{"compound": "monoclinic Be3Cd2STe4", "space_group": "Cm", "method": "PBEsol+D3(BJ)", "remark": "doubtful: it includes the strain energy of another functional's geometry", "formation energy referenced to the Imm2 phases of Be5STe4 and Cd5STe4 [meV per atom]": 39.97}